Mo4S7Se in P3m1, no. 156, -1.5% isotropic strain within the (0001) plane by GFN1-xTB (tight binding) (remark: doubtful: it relaxed to a cell whose proportions differ from the given one's by over 8%) → cell volume per atom 17.7 Å3/atom
W3Ta3N4 in P4mm, no. 99, +0.75% uniaxial strain parallel to [001] by optB88-vdW → cell volume per atom 11.9 Å3/atom